DFT results

Q: What does r²SCAN give for L12 Ir3Hf (sheared by +0.75% between the [001] and [110] axes)?
A: The density of electronic states g(E) within roughly 0.2 eV on either side of the Fermi level is 0.663 states/eV per atom, the average vF is 5.066 10⁵ m/s, the E(ε) − E(0) is 0.605 meV per atom and the shearing stress (τ) is 1.676 GPa.

Task: estimate the PBE0 result for anatase TiO2 (space group I41/amd).
Answer: calculated electronic band gap 4.45 eV
As measured, it has a band gap of 3.2 eV (anatase, bulk).

Task: estimate the PBEsol result for NiCo2Si3P6 (space group C2) (+1.2% isotropic strain within the (010) plane).
Answer: volume per atom 16.5 A^3/atom

Q: What does PBEsol give for PtKRbH2 (space group R3m) (remark: without LO-TO splitting)?
A: The highest optical phonon frequency at Γ is 2040 1/cm.

Task: estimate the WC result for GaIr2Sr2Si (space group P4mm) (keeping the Sr2Ir2GaGe lattice).
Answer: density of electronic states g(E) within roughly 0.2 eV on either side of the Fermi level 0.489 states/eV per atom

Q: What does r²SCAN give for GaZnPtRh (space group Pmmm)?
A: The ρ_calc is 12.95 g/cm³, the ⟨dNN⟩ is 2.622 Å, the a is 3.307 Å, the length of lattice vector b is 4.071 Å, the unit-cell edge length c is 4.126 Å and the average nearest-neighbor distance at the 12-coordinate Ga site is 2.721 Å.

Task: estimate the r²SCAN result for Pt2CuLi (space group Pmmm).
Answer: volume per atom 13.5 A^3/atom

Task: estimate the PBEsol result for Au2InSb (space group R-3m) (uniaxially strained by +2.4% along [1-100]).
Answer: softest optical mode frequency at q = 0 (negative if unstable) 73.87 1/cm